Within HSE06 hybrid DFT, rhombohedral Si7C5Ge2 (space group R3m) (at 1 gigapascals) is found to have a calculated bandgap of 0.00 eV.